First-principles data

HSE06 gives monoclinic ordered Hg$_{0.5}$Cd$_{0.5}$AsP [C2] a calculated electronic band gap of 1.2 eV.

r²SCAN gives monoclinic Y$_{4}$Ba$_{4}$K$_{8}$Se$_{11}$SI$_{3}$Br [P2$_{1}$/m] a calculated electronic band gap of 2.3 eV.

r2SCAN+U+rVV10 gives monoclinic NiO$_{2}$ [C2/m] a calculated electronic band gap of 0.3 eV.

r²SCAN predicts that tetragonal ordered Ge$_{0.9}$Si$_{0.1}$ [I$\bar{4}$] has a calculated electronic band gap of 0.6 eV.